r2SCAN meta-GGA run on 4H-silicon carbide (space group P6_3mc), Y_C center, 4H polytype, C k site, charge state +2, 1 unpaired electron, Y relaxed off-site finished: Y–Si distance (3rd to 4th nearest Si among the neighbors of Y and of its initial site) = 2.67 angstrom, k_stretch(Y–Si) for the 3rd–4th closest Si to Y among those adjacent to it or to its initial site = 8.2 eV/Å²